Simulation summary

With HSE06 (partly with r2SCAN force constants) + T-matrix and Boltzmann transport, we obtain for Mn replacing Mg in magnesium oxide (neutral, 5 unpaired electrons) (remark: the same calculation in r2SCAN missed its lab check; leaves out scattering by the defect's spin or reorientation) a lattice thermal conductivity at 300 K (1e17 defects/cm³) of 54.8 W/(m K), a lattice thermal conductivity at 300 K (1e18 defects/cm³) of 54.7 W/(m K), a lattice thermal conductivity at 300 K (1e19 defects/cm³) of 53.5 W/(m K), a lattice thermal conductivity at 300 K (1e20 defects/cm³) of 46.8 W/(m K) and a lattice thermal conductivity at 300 K (1e21 defects/cm³) of 29.4 W/(m K).
Calculations on S on C's site in C in Fd-3m (charge +1, 1 unpaired electron, no free-carrier scattering, 1e20 defects/cm³) with PBEsol (partly with r2SCAN force constants) + T-matrix and Boltzmann transport (remark: the same calculation in r2SCAN missed its lab check on dopants that give free carriers; leaves out scattering by the defect's spin or reorientation; from a small supercell, whose images affect the defect strongly; the force constants are rough) yield a lattice thermal conductivity at 300 K (free paths limited by boundaries to 20 nm) of 59.4 W/(m K), a lattice thermal conductivity at 300 K (free paths limited by boundaries to 100 nm) of 143 W/(m K) and a lattice thermal conductivity at 300 K (free paths limited by boundaries to 1000 nm) of 261 W/(m K).
Calculations on P on Si's site in 4H-SiC in P63mc (4H polytype, quasi-cubic (k) Si site, charge +1, no free-carrier scattering, 1e20 defects/cm³, averaged over directions) with PBEsol (partly with r2SCAN force constants) + T-matrix and Boltzmann transport (remark: the same calculation in r2SCAN missed its lab check on dopants that give free carriers) yield a lattice thermal conductivity at 300 K (with only the defect's mass change) of 421 W/(m K).
With HSE06 (partly with r2SCAN force constants) + T-matrix and Boltzmann transport, we obtain for Ge replacing Al in aluminum antimonide (charge +1, no free-carrier scattering) (remark: the same calculation in r2SCAN missed its lab check on dopants that give free carriers; the defect's scattering is probably a little low) a lattice thermal conductivity at 300 K (1e17 defects/cm³) of 68.6 W/(m K), a lattice thermal conductivity at 300 K (1e18 defects/cm³) of 68.1 W/(m K), a lattice thermal conductivity at 300 K (1e19 defects/cm³) of 64.4 W/(m K), a lattice thermal conductivity at 300 K (1e20 defects/cm³) of 46.1 W/(m K) and a lattice thermal conductivity at 300 K (1e21 defects/cm³) of 20.3 W/(m K).